DFT results

DFT-r2SCAN run on amorphous InGaZnO4, O atom (neighbours Ga at 1.84 Å (which has 4 O), Zn at 1.89 Å (2 O), Zn at 1.98 Å (4 O); 3.25 Å from the defect) at an O vacancy holding one H (charge +1; as H on metal; the missing O was bonded to 1 Ga and 2 Zn; nearest metals Zn at 1.8 Å, Zn at 2.6 Å, Ga at 3.5 Å, Zn at 3.6 Å and Zn at 3.6 Å) (remark: not checked against measurements; a learned potential made the glass; includes a lasting rearrangement of the glass; without the cell's charged background, about 0.2 eV higher per unit of positive charge; with the core hole its sign may differ) finished: O 1s binding energy shift in the initial-state approximation, relative to the O mean in the pristine film = 0.54 eV, initial-state O 1s core-level binding energy shift relative to the same atom in the defect-free structure = 0.72 eV
PBE0-D3(BJ)//ωB97X-D3(BJ) run on electron-induced dipolar dissociation of gaseous BCl2(NH2) into Cl⁻ and BCl(NH2)⁺ (remark: not checked against measurements) finished: thermodynamic threshold energy at 0 K = 8.51 eV
HSE06 ΔSCF on r2SCAN+rVV10 geometries run on (101) surface of α-cristobalite SiO2 with a single-silanol density of 4.9 nm⁻², Mg atom (in C5H5Mg; bonded to 5 C, and to 2 O of the surface) of the adsorbed product of the step O-H* + MgCp2 → O-Mg(C5H5)* + CpH, surface coverage 0.61 nm⁻² (remark: its lab check passed, but had no case like this; its calibration, in a metal, may not carry over; the product may have lower forms) finished: Mg 2p3/2 XPS binding energy referred to the vacuum level of the surface before adsorption and calibrated to a single measured peak = 56.56 eV
DFT-HSE06 run on amorphous Al2O3 on bixbyite In2O3(001), O atom (bonded to 1 H at 0.96 Å and 2 Al at 1.81 to 1.87 Å; bonded to the added H; 3.6 Å into the amorphous Al2O3 from the interface) at interstitial H (charge +1; 4.2 Å into the amorphous Al2O3 from the interface) in a stack (remark: one small model of the interface; includes a wider rearrangement of the stack) finished: q_O (IAO, ground state) = -0.76 e
r2SCAN+rVV10 run on Pca2₁ Hf0.5Zr0.5O2 with 6.25% Y on cation sites and 3.12% F on anion sites, unstressed, one Hf15Zr15Y2O62F2 SQS, uniform polarization inversion, SA-type oxygen displacement across the cation planes, Pbcm structure on the path (remark: this method missed its lab check; real films switch at far lower fields) finished: intrinsic coercive field from the maximum slope of the switching path, forward = 15.1 MV/cm, intrinsic Ec from the steepest slope of the path (backward) = 15.1 MV/cm
r2SCAN + one-dimensional multiphonon theory with HSE06 coupling run on GaN, substitutional antimony on the nitrogen site (Sb(N)), net magnetization 1 μB (q = +1), 0 μB (q = 0) (remark: from an extrapolated curve; such values missed their lab check badly, and real capture can be far faster) finished: hole capture cross section by direct multiphonon emission at 300 K for the defect in charge state 0 = 1.3e-14 cm²
PBEsol on r2SCAN geometries run on tantalum interstitial in amorphous Ta50N32O18, atom relaxed after insertion at the largest voids, unweighted mean over sites (remark: not checked against measurements; a learned potential made the glass) finished: solution energy relative to bulk Ta = -0.40 eV
DFT-r2SCAN run on sapphire (Al2O3), fluorine–gallium defect pair (F(O)–Ga(Al)), charge -1, atom: Ga with 5 O at 2.02 to 2.49 Å and 1 F at 2.31 Å, part of the defect finished: ground-state q_Bader(Ga) = 0.82 e
a mean-field microkinetic model on optB88-vdW//rev-vdW-DF2 (worse than guessing on published processes) run on PtSi growth on Si-terminated PtSi(011) (unit cell with b < a < c) by thermal ALD with sequential pulses of Pt(acac)2 and SiH3N(CH3)2, doses: 10 Pa for 2 s then 100 Pa for 10 s, with 5 s purges, acac: acetylacetonate (remark: this model missed its lab check; the model has no sink for the precursor's carbon, so any that stays limits growth; saturation is unsure, as dense layers rebuild the surface; no growth of PtSi, with solid SiO2 favoured; that may be false, as this functional puts deposition too far uphill; not yet steady) finished: net growth per cycle (GPC) of Pt at 100 °C = 0.019 atoms/nm², net growth per cycle (GPC) of Si at 100 °C = 0.022 atoms/nm², net growth per cycle (GPC) of Pt at 300 °C = 0.00 atoms/nm², net growth per cycle (GPC) of Si at 300 °C = 0.00 atoms/nm²
r2SCAN+rVV10 run on Si(100)-(2×1), with one H on each dimer atom, band of the antisymmetric Mo-Cl stretch of Cl bonded to Mo (the lower in wavenumber of 2 such; one mode per cell) at the reacting site after the step Si-H* + MoCl5 → Si-MoCl4* + HCl, 1.2 nm² cell (remark: the product may have lower forms) finished: harmonic frequency = 354 cm⁻¹, harmonic wavenumber after deuteration (H → D) = 354 cm⁻¹
harmonic transition-state theory on optB88-vdW//rev-vdW-DF2 run on conversion of BHN(C(CH3)(NCH(CH3)2))(CH(CH3)2) adsorbed on Co(0001) into surface-bound BN(C(CH3)(NCH(CH3)2))(CH(CH3)2) and one hydrogen adatom (remark: the same calculation in rev-vdW-DF2 missed its lab check on barriers) finished: log10 of the forward rate constant in s⁻¹ at 200 °C = 8.3, log10 of the forward rate constant in s⁻¹ at 300 °C = 9.0, log10 of the forward rate constant in s⁻¹ at 400 °C = 9.6, common logarithm of the rate constant of the back reaction in s⁻¹ per site, at 300 °C and unit coverages = 6.2
DFT-r2SCAN run on Co at the coincidence interface of Rh(111) with Ti-terminated TiN(111), substituting for Rh 1.2 Å from the interface plane, one solute atom per 1.00 nm², matched at 16:13 surface cells, rotated by 13.9°, TiN strained by -0.4% and -0.4% (remark: not checked against measurements; an idealized interface, with no sites tried inside the TiN) finished: energy change on moving the solute from a substitutional site in bulk Rh to the segregation site = 0.14 eV
ωB97X-D3(BJ) run on insertion reaction RhCl(PF3)2 + SiH2 → Rh(SiH2Cl)(PF3)2 in the gas phase finished: rhodium–chlorine distance across the broken bond in the product = 3.23 Å, Rh-Cl Mayer BO (cleaved bond, product) = 0.10, d(Rh–Si) of the new bond in the product = 2.24 Å, Rh-Si Mayer BO (bond formed, product) = 1.06, d(Si–Cl) of the new bond in the product = 2.07 Å, Si-Cl Mayer BO (bond formed, product) = 1.08
RPBE//rev-vdW-DF2 run on CHC* dissociation into CH* and C* on the Si-terminated Mo5Si3(110) surface (remark: the barrier may be far too high, as the path may not begin at the reactant's lowest pose) finished: activation barrier relative to the adsorbed reactant = 1.64 eV
HSE06 ΔSCF on r2SCAN geometries run on amorphous In-Ga-Zn oxide (In:Ga:Zn = 1:1:2), O atom (of a hydroxyl; neighbours Ga at 1.87 Å (which has 4 O), Zn at 1.93 Å (4 O); H at 1.012 Å; 1.01 Å from the defect) at interstitial H (charge +1; as a hydroxyl; nearest metals Zn at 2.3 Å, Ga at 2.4 Å, Ga at 2.7 Å, Zn at 2.9 Å and Zn at 3.1 Å) (remark: a learned potential made the glass; includes a lasting rearrangement of the glass; without the cell's charged background, about 0.2 eV higher per unit of positive charge) finished: EB(O 1s) − ⟨EB(O 1s, defect-free film)⟩ = 1.47 eV
HSE06 on r2SCAN+rVV10 geometries run on polar orthorhombic (Pca21) HfO2 with Ce on 6.25% of the cation sites, (111) thin film under +2% biaxial strain, one quasirandom Hf30Ce2O64 supercell (remark: not checked against measurements) finished: computed bandgap energy (counting any defect levels) = 3.92 eV